Computed values

Crystal & Space group & Case & Method & Remark & Seebeck coefficient S at T = 900 K and doping concentration 1e+18 cm⁻³ [μV K⁻¹] & Seebeck coefficient S at T = 900 K and doping concentration 1e+19 cm⁻³ [μV K⁻¹] & Seebeck coefficient S at T = 900 K and doping concentration 1e+20 cm⁻³ [μV K⁻¹] & Seebeck coefficient S at T = 900 K and doping concentration 1e+21 cm⁻³ [μV K⁻¹] \\
\hline
beta-HfB2O5 & - & mobile holes (h⁺) & r²SCAN with spin–orbit coupling & - & 861 & 663 & 464 & 267 \\
AlAgGeS4 & I-4 & mobile electrons & r²SCAN with spin–orbit coupling & - & -782 & -583 & -385 & -187 \\
V2CaO2F8 & C2/m & mobile electrons & HSE06 with spin–orbit coupling & The electrons are so heavy that they may hop rather than move in bands, which the calculation assumes & -856 & -658 & -459 & -258 \\
Ta3LaO9 & P21/m & mobile holes (h⁺) & HSE06 with spin–orbit coupling & The holes are so heavy that they may hop rather than move in bands, which the calculation assumes & 858 & 660 & 462 & 265 \\